AlGaSSe2 (Imm2), 1 + 1 superlattice by HSE06 => average distance from Al to its 4 nearest neighbors 2.376 Å
AlGaTeSSe (Pc), 2 + 2 superlattice by HSE06 => average distance from Al to its 4 nearest neighbors 2.443 Å, average distance from Ga to its 4 nearest neighbors 2.462 Å